Simulation summary

Rb2BiWO4(PO4) (Ibca) by DFT (r2SCAN) => V/N 18 Å3/atom
Ca2(O2)Br3 (C2/m) by r²SCAN+rVV10 => calculated smallest direct band-gap energy Eg,dir 1.80 eV
silver tin telluride (Ag2SnTe3) (Imm2) by r²SCAN+rVV10 (remark: metallic, and in good metals electrons carry most of the heat) => K/G 3.79, compressional wave velocity 3.12 km s⁻¹, vt 1.38 km s⁻¹, mean sound velocity vm 1.56 km s⁻¹, T_Debye 144 K, κ_min 0.32 W m-1 K-1
palladium platinum boride (Pd2PtB) (Pmmn) by DFT (r2SCAN) => Im ε_inter at ħω = 0.5 eV 26, Im ε_inter at ħω = 0.75 eV 29, Im ε_inter at ħω = 1 eV 37, Im ε_inter at ħω = 1.25 eV 38, Im ε_inter at ħω = 1.5 eV 29, Im ε_inter at ħω = 2 eV 18
CaLaCrWO6 (Pc) by r²SCAN+U => bulk modulus K 188 GPa
scandium molybdenum boride (Sc3MoB7) (Cmcm) by DFT (r2SCAN) => Bader partial charge averaged over Sc sites 1.60 e, Bader partial charge averaged over Mo sites 0.77 e, Bader partial charge averaged over B sites -0.80 e
phase A (Mg7Si2O8(OH)6) by DFT (r2SCAN) => stiffness coefficient c11 190 GPa, stiffness coefficient c12 58.3 GPa, stiffness coefficient c13 53.3 GPa, stiffness coefficient c33 242 GPa, stiffness coefficient c44 68.5 GPa
silver rhodium fluoride (Ag4RhF7) (F-43m) by DFT (r2SCAN) => nearest-neighbour Rh–F distance 1.99 Å, nearest-neighbour Ag–F distance 2.30 Å
zirconium niobium tin carbide (Zr3NbSn2C2) (P3m1) by DFT (r2SCAN) => ΔHf -0.8 eV per atom
Mg2PdGa (P21/m) by DFT (r2SCAN) => optical dielectric constant (real part, 633 nm) -13, optical dielectric constant (imaginary part, 633 nm) 14
hafnium iron silicide (HfFe2Si2) (I4/mmm) by DFT (r2SCAN) => Hf 5d contribution to N(EF) in states per eV per Hf atom 0.28, Fe 3d contribution to N(EF) in states per eV per Fe atom 0.37, Si 3p contribution to N(EF) in states per eV per Si atom 0.085
CaAg5SbO6 (P-31c) by DFT (r2SCAN) => stiffness coefficient c11 145 GPa, stiffness coefficient c12 95.1 GPa, stiffness coefficient c13 76.8 GPa, stiffness coefficient c33 242 GPa, stiffness coefficient c44 15.2 GPa, stiffness coefficient c15 1.2 GPa
potassium strontium chromium oxide (K2SrCr2O8) (R-3m) by DFT (r2SCAN) => stiffness coefficient c11 67.0 GPa, stiffness coefficient c12 35.6 GPa, stiffness coefficient c13 29.5 GPa, stiffness coefficient c33 91.9 GPa, stiffness coefficient c44 22.0 GPa, stiffness coefficient c14 0.1 GPa
Ce3PS2 (Immm) by hybrid DFT (HSE06) => calculated bandgap energy 0.0 eV
Pr2Fe2O3S2 (I4/mmm) by DFT (r2SCAN) => nearest-neighbour Fe–O distance 2.00 Å, nearest-neighbour Pr–O distance 2.35 Å, nearest-neighbour Fe–S distance 2.61 Å
silver iron indium oxide (Ag2FeInO4) (P-3m1) by r²SCAN+U => Vzz(Ag) -18.8 ×10²¹ V/m², EFG asymmetry parameter η at the Ag site 0.01, Vzz(Fe) 5.31 ×10²¹ V/m², EFG asymmetry parameter η at the Fe site 0.00, Vzz(In) 4.11 ×10²¹ V/m², EFG asymmetry parameter η at the In site 0.00
intermetallic Ca2Pd4AgSn3 (P-4m2) by DFT (r2SCAN) => unscreened free-carrier plasma energy ħω_p 5.04 eV, minimum unscreened plasma energy over polarizations 4.07 eV, first (lowest) plasmon energy 11.08 eV, plasmonic quality factor −ε1/ε2 at 633 nm 1.1, solar absorptance of an opaque sample 32 %, light transmittance τv of a 10 nm layer 48 %
YCo2Al3 (P6/mmm) by DFT (r2SCAN) => ⟨V_Bader⟩(Y) 15.2 Å³, ⟨V_Bader⟩(Co) 23.4 Å³, ⟨V_Bader⟩(Al) 10.7 Å³
niobium copper carbide (Nb2CuC) (P6_3/mmc) by DFT (r2SCAN) => Cu quadrupolar coupling constant CQ (absolute value) 33.5 MHz, frequency of the uppermost Cu NQR line 16.8 MHz, Vzz(C) -0.04 ×10²¹ V/m², EFG asymmetry parameter η at the C site 0.00
intermetallic Ir4Zn3Ga (I4/mmm) by DFT (r2SCAN) => resistivity × MFP, worst axis 9.62 ×10⁻¹⁶ Ω m²
intermetallic Ir2VAl (P4/mmm) by r²SCAN+SOC => μ_orb of Ir (spins ∥ [1 −1 0]) 0.008 μ_B, μ_orb of V (spins ∥ [1 −1 0]) 0.016 μ_B, m_orb(Ir) for M ∥ c -0.002 μ_B, m_orb(V) for M ∥ c 0.028 μ_B
bismuth oxide fluoride (Pnma) by r²SCAN+rVV10 => O quadrupolar coupling constant CQ (absolute value) 2.53 MHz, frequency of the uppermost O NQR line 0.758 MHz, Vzz(F) 2.30 ×10²¹ V/m², EFG asymmetry parameter η at the F site 0.51
Ag3In4 (P6/mmm) by DFT (r2SCAN) => Vzz(Ag) -6.05 ×10²¹ V/m², EFG asymmetry parameter η at the Ag site 0.75
Ac2TeSF2 (P-3m1) by hybrid DFT (HSE06) => calculated bandgap energy 2.3 eV
intermetallic CeNiIn4 (Cmcm) by DFT (r2SCAN) => density of states at the Fermi level 0.40 per eV per atom
RhSbSe (Pmn2_1) by DFT (r2SCAN) => Rh 4d contribution to N(EF) in states per eV per Rh atom 0.079, Sb 5s contribution to N(EF) in states per eV per Sb atom 0.013, Sb 5p contribution to N(EF) in states per eV per Sb atom 0.026, Se 4p contribution to N(EF) in states per eV per Se atom 0.056
Zr3Al5 (Cmcm) by DFT (r2SCAN) => average interband ε₂ between 800 and 2500 nm 34
strontium gold germanide (Sr3Au3Ge2) (Cmcm) by DFT (r2SCAN) => Vzz(Ge) -8.23 ×10²¹ V/m², EFG asymmetry parameter η at the Ge site 0.77, Ge quadrupolar coupling constant CQ (absolute value) 39.0 MHz, frequency of the uppermost Ge NQR line 6.17 MHz
barium rhodium titanium oxide (Ba2RhTiO6) (Fm-3m) by DFT (r2SCAN) => total magnetic moment per atom 0.1 μB per atom
FePd15Cu4 (P4/mmm) by DFT (r2SCAN) => ⟨V_Bader⟩(Fe) 10.5 Å³, ⟨V_Bader⟩(Pd) 15.2 Å³, ⟨V_Bader⟩(Cu) 11.2 Å³
intermetallic YHfZn2 (P4/mmm) by DFT (r2SCAN) => shear modulus μ 45.9 GPa, modulus of elasticity in tension 118 GPa, negative ratio of transverse to axial strain 0.28, ρ 8.31 g cm⁻³, bulk modulus 90.9 GPa, A^U 1.5
sodium chromium uranium sulfide (Na2Cr2US6) (C2/m) by DFT (r2SCAN) => Vzz(Na) -0.55 ×10²¹ V/m², EFG asymmetry parameter η at the Na site 0.28, Na quadrupolar coupling constant CQ (absolute value) 1.38 MHz, frequency of the uppermost Na NQR line 0.700 MHz, Vzz(Cr) -0.66 ×10²¹ V/m², EFG asymmetry parameter η at the Cr site 0.02